Calculated properties

- Pb1 Se1 Te4 Zn4 (No. 160): DFT (LDA) atomic volume 28 Å³/atom
- RuCuGa2 (P4/mmm): DFT-PBEsol atomic volume 13 Å³/atom